{"compound": "Mg3HgN2O", "space_group": "P4/mmm", "method": "r²SCAN", "remark": "doubtful", "avg. NN distance at the Hg site (2 neighbors) [angstrom]": 2.089}